First-principles data

- rhombohedral ZnLi7Si4 in R-3m, distant pair: r2SCAN meta-GGA (remark: doubtful) pairwise interaction energy ΔE_int (positive = repulsive) 0.089 eV